DFT results

compound  space group  theory  result  measured
La2CrO6  #15  r²SCAN  density 5.51 g/cm³; energy above competing phases -101 meV/atom; cohesive energy 6.19 eV/atom  -
KMgBi  #129  PBE  density 4.37 g/cm³; cohesive energy 2.13 eV/atom  -
MnBr2  #122  r²SCAN+U+rVV10  density 3.86 g/cm³  MnBr2 (hexagonal, P-3m1): density = 4.39 g/cm³
NaGdTiO4  #129  PBE  density 5.39 g/cm³; energy above competing phases 23 meV/atom; cohesive energy 6.17 eV/atom  -
stannite Cu2ZnSnS4  -  r²SCAN  density 4.60 g/cm³; energy above competing phases 3 meV/atom; cohesive energy 3.61 eV/atom  density = 4.567 g/cm³ (kesterite, powder, X-ray density, X-ray diffraction)
SnTaS3  Pnma  r²SCAN+rVV10  density 6.09 g/cm³; energy above competing phases 61 meV/atom; cohesive energy 5.08 eV/atom; states at Fermi level 0.37 per eV per atom  -
Pd3Tl2Se2  #166  r²SCAN  density 9.88 g/cm³; energy above competing phases -18 meV/atom; cohesive energy 3.47 eV/atom; states at Fermi level 0.50 per eV per atom  -
LaBeCl5  #15  r²SCAN+rVV10  density 3.06 g/cm³; cohesive energy 4.40 eV/atom  -
MgRuSn4  #140  PBE  density 7.48 g/cm³; energy above competing phases -42 meV/atom; cohesive energy 3.68 eV/atom; states at Fermi level 0.25 per eV per atom  -
Ca7N  #166  r²SCAN+rVV10  density 1.78 g/cm³; cohesive energy 2.85 eV/atom  -
Ba2ZnP2  #72  r²SCAN  density 4.65 g/cm³; energy above competing phases -53 meV/atom; cohesive energy 3.57 eV/atom  -
SrSb  #187  r²SCAN  density 4.62 g/cm³; energy above competing phases 12 meV/atom; cohesive energy 3.33 eV/atom; states at Fermi level 0.06 per eV per atom  -
Cs5Pb3F15  #186  r²SCAN+rVV10  density 5.60 g/cm³; energy above competing phases 35 meV/atom; cohesive energy 3.83 eV/atom  -
elpasolite K2NaInF6  -  r²SCAN  density 3.52 g/cm³; energy above competing phases 10 meV/atom; cohesive energy 4.04 eV/atom  -
Ni2CrO5  #141  r²SCAN+U  density 4.45 g/cm³; energy above competing phases 73 meV/atom  -
MnFe3B4  #26  PBE  density 6.85 g/cm³; energy above competing phases -4 meV/atom; cohesive energy 5.87 eV/atom; states at Fermi level 0.49 per eV per atom  -